Simulation summary

We ran PBEsol on rhombohedral BaB2ZrO6 (space group R-3) (-1% equibiaxial strain in (0001)) (remark: doubtful) and found that its mh* (harmonic average over directions) is 4.757 m_0.

We ran LDA on orthorhombic Ta2HfC3 (space group Immm) and found that its density of electronic states g(E) within roughly 0.2 eV on either side of the Fermi level is 0.272 states/eV per atom, its Voigt–Reuss–Hill shear modulus is 235.3 GPa and its VRH-averaged elastic modulus E is 569.6 GPa.

We ran LDA on cubic Hf2CN (space group Fd-3m) (remark: doubtful: it includes the strain energy of another functional's geometry) and found that its ΔHf is -1.81 eV/atom.

We ran PET-MAD-S 1.6 (machine-learned potential) on tetragonal Ga3As2Sb (space group I-4m2) and found that its average volume per atom is 24.8 A^3/atom.